DFT results

Mg3Rh3Bi (space group No. 166) | r²SCAN (remark: the crystal is unstable) | ΔE for loss of Mg(s) -0.43 eV per Mg atom
MgRh2P (space group No. 62) | r²SCAN | ΔE for loss of Mg(s) 0.61 eV per Mg atom | first-step mass loss due to Mg release 9.3 %
Mg3HgTe4 (space group No. 121) | r²SCAN (remark: the crystal is unstable) | ΔE for loss of Mg(s) 2.05 eV per Mg atom